Calculated properties

single gas-phase pair of neutral Rb and La atoms, lowest-energy electronic solution found, vs. two non-interacting atoms / scalar-relativistic PBE0 (remark: not checked against measurements) / pair interaction energy at an interatomic distance of 1.4 Å 63.09 eV / pair interaction energy at an interatomic distance of 1.5 Å 44.69 eV / pair interaction energy at an interatomic distance of 1.6 Å 31.90 eV / pair interaction energy at an interatomic distance of 1.8 Å 16.51 eV / pair interaction energy at an interatomic distance of 2 Å 8.396 eV / pair interaction energy at an interatomic distance of 2.2 Å 4.063 eV
single gas-phase pair of neutral Be and Os atoms, lowest-energy electronic solution found, vs. two non-interacting atoms / scalar-relativistic LDA (remark: not checked against measurements; lacks spin-orbit coupling, which matters here) / pair interaction energy at an interatomic distance of 1.3 Å 5.941 eV / pair interaction energy at an interatomic distance of 1.4 Å 2.093 eV / pair interaction energy at an interatomic distance of 1.5 Å -0.342 eV / pair interaction energy at an interatomic distance of 1.6 Å -1.828 eV / pair interaction energy at an interatomic distance of 1.8 Å -3.060 eV
single gas-phase pair of neutral Be and Y atoms, lowest-energy electronic solution found, vs. two non-interacting atoms / scalar-relativistic LDA (remark: not checked against measurements) / pair interaction energy at an interatomic distance of 0.35 Å 974.6 eV / pair interaction energy at an interatomic distance of 0.4 Å 697.1 eV / pair interaction energy at an interatomic distance of 0.45 Å 507.5 eV / pair interaction energy at an interatomic distance of 0.5 Å 377.2 eV / pair interaction energy at an interatomic distance of 0.6 Å 221.8 eV / pair interaction energy at an interatomic distance of 0.7 Å 139.1 eV
single gas-phase pair of neutral V and Ba atoms, lowest-energy electronic solution found, vs. two non-interacting atoms / scalar-relativistic ωB97M-V (remark: not checked against measurements) / pair interaction energy at an interatomic distance of 2.2 Å 0.688 eV / pair interaction energy at an interatomic distance of 2.4 Å 0.033 eV